First-principles data

When half-Heusler GePtTi is calculated with optB88-vdW, the calculated VBM–CBM gap is 0.91 eV.
When vacancy-ordered double perovskite rubidium chloroplatinate (Fm3̄m, #225) is calculated with PBE, the ε_s is 6.9.